Crystal, Space group, Theory, Result
ScHfZr6, #38, r2SCAN meta-GGA, electronic density of states N(E_F) with SO coupling 0.65 per eV per atom; E_coh with spin-orbit coupling 5.45 eV per atom
FePt3Al, #15, r2SCAN meta-GGA, V/N 14.5 Å^3/atom
Ti2ON2, P1, r2SCAN meta-GGA, Ti–N nearest-neighbor distance 1.90 Å; Ti–O nearest-neighbor distance 1.94 Å
Ba2Zn, #36, r2SCAN meta-GGA, zz component of the Zn electric-field-gradient tensor in its principal axis system -2.83 ×10²¹ V/m²; Zn-site field-gradient asymmetry parameter 0.55; absolute value of the nuclear quadrupole coupling constant of zinc 8.35 MHz; highest ν_NQR(Zn) 2.38 MHz
PdCr2Se4, #227, r2SCAN meta-GGA, palladium site moment -0.34 μ_B; chromium site moment 2.85 μ_B; selenium site moment -0.16 μ_B
Gd3Fe5O12 garnet, -, r²SCAN+U, enthalpy of formation -2.54 eV per atom
Pd6Ag2BP, R-3, r2SCAN meta-GGA, mean net atomic charge of Pd from Bader analysis -0.09 e; mean net atomic charge of Ag from Bader analysis 0.17 e; mean net atomic charge of B from Bader analysis 0.24 e; mean net atomic charge of P from Bader analysis -0.04 e
Ba3MgAg, Cmcm, r2SCAN meta-GGA, "5p-projected electron count per Ba site in the occupied bands 6.0; barium 5p band centre (filled states only, Fermi level at zero) -14.47 eV; 4d-projected electron count per Ag site in the occupied bands 9.9; silver 4d band centre (filled states only, Fermi level at zero) -4.48 eV"
La3Ni3Sb4, #220, r2SCAN meta-GGA, enthalpy of formation -0.91 eV per atom
RbK2LaCl6, #146, HSE06 hybrid DFT, calculated lowest direct bandgap 6.81 eV; calculated band gap in the presence of spin-orbit coupling 6.67 eV
C4H6PtS6, #14, r²SCAN+rVV10, mean net atomic charge of Pt from Bader analysis 0.27 e; mean net atomic charge of C from Bader analysis -0.29 e; mean net atomic charge of H from Bader analysis 0.06 e; mean net atomic charge of S from Bader analysis 0.09 e
Tl3La2AcTe6, #12, HSE06 hybrid DFT, "calculated lowest direct bandgap 2.28 eV; calculated band gap in the presence of spin-orbit coupling 1.34 eV; calculated direct gap E_g,dir with spin-orbit coupling included 1.98 eV"